Q: What does r2SCAN+rVV10 give for the (110) inverse spinel Zn2SnO4 surface (No. 74) (remark: may be polar)?
A: The specific surface energy is 1.8 J/m^2.

Task: estimate the r2SCAN, for the best-conducting or the mean polarisation result for Hf2CoIn (C2/m) (remark: above a zero of ε1 at 2.19 eV that is too damped to count).
Answer: first plasmon energy Ep (best-conducting or mean polarisation) 15.71 eV

Task: estimate the HSE06 hybrid DFT result for Rb2Cu2SnTe4 (No. 72).
Answer: computed min. direct gap 1.21 eV

Task: estimate the r2SCAN meta-GGA result for MgSO3 (Pnma).
Answer: theoretical density 3.21 g/cm^3, ΔE vs. competing phases 113 meV atom⁻¹ and crystal binding energy relative to isolated atoms 4.62 eV atom⁻¹

Task: estimate the r2SCAN+rVV10 result for Ga2Sb2C4N2H16S7 (No. 15).
Answer: formation energy per atom -0.4 eV atom⁻¹

Task: estimate the r2SCAN meta-GGA result for NbMnB3 (Cmcm).
Answer: maximum local moment m_max 2.33 Bohr magnetons, saturation magnetization 0.00 T, abs(P(EF)) 0.00 % and energy change from FM to the most stable non-FM ordering -19 meV per magnetic atom

Task: estimate the r2SCAN+rVV10 result for VTe2 (No. 187) (remark: the magnetic order is undecided).
Answer: magnetization M 0.0 μB/atom

Task: estimate the r2SCAN meta-GGA result for the (001) TaMn2Pd9 surface (No. 123).
Answer: specific surface energy 1.6 J/m^2

Q: What does Boltzmann equation in r2SCAN give for beta-YF3?
A: The coherence fraction κC/(κP + κC) at 300 K from r2SCAN BTE calculations is 12.00 %, the lattice thermal conductivity anisotropy ratio κ_max/κ_min at 300 K (BTE, r2SCAN) is 1.57, the lowest directional κL at 300 K (r2SCAN, phonon BTE) is 3.18 W/(m·K), the mode-averaged phonon linewidth normalized by frequency at 300 K with the r2SCAN meta-GGA is 2.5 % and the r2SCAN BTE lattice thermal conductivity at 300 K, averaged over x, y and z is 4.38 W/(m·K).

Q: What does r2SCAN meta-GGA give for the (118) Hf3TaRu4 surface (No. 123)?
A: The E_vac − EF is 3.7 eV.

Q: What does the Boltzmann equation for a metal (r2SCAN, scaled by Ziman's formula, with PBEsol's spin-orbit correction) give for W (No. 223)?
A: The phonon-limited resistivity at 77 K from the Ziman formula (r2SCAN, including any spin-orbit correction) is 3.81 μΩ cm.

Task: estimate the r2SCAN meta-GGA result for the (110) Cu5Ag surface (No. 123).
Answer: E_vac − EF 4.4 eV